DFT results

Within LDA (VWN), Te₂As₂S (R3̄m, No. 166) is found to have an electron effective mass of 0.08 m_e.

Within PBEsol, CaLaNS (R3m, No. 160) is found to have an electron effective mass of 0.59 m_e.

Li2Sr2PAs (P-6m2) was studied in PBEsol, where its electron effective mass equals 0.41 m_e.

Within PBEsol, K₂CdGeSe₄ (I4̄, No. 82) is found to have an electron effective mass of 0.26 m_e.

Within r²SCAN, Mg8SeTe7 (P3m1) is found to have an electron effective mass of 0.29 m_e.

CaMg5Se6 (Cm) was studied in PBEsol, where its electron effective mass equals 0.20 m_e.

Within r²SCAN, ordered Mg₀.₄Zn₀.₆O (Cm, No. 8) is found to have an electron effective mass of 0.28 m_e.

Within TASK, AgIn₂GaF₆ (P3̄m1, No. 164) is found to have an electron effective mass of 0.70 m_e.